First-principles data

At the DFT-r2SCAN level, rhombohedral AgIn₃ in R-3m shows a real permittivity ε′ at 633 nm of -31 and an ε_2 at 633 nm of 27.
At the DFT-r2SCAN level, monoclinic Y₂Sc₃Sn₄ in P2₁/c shows a per-atom electron population of the occupied Sn(5p) states of 3.2 and an occupied Sn 5p band center relative to the Fermi level of -2.23 eV.